Computed values

intermetallic Co2Pd (#140) by vdW-DF-C09 => theoretical band gap Eg 0.00 eV
Mg2HgSeTe2 (#156) by PBE+D3(BJ) => reciprocal of the direction-averaged inverse hole effective mass 0.187 m_0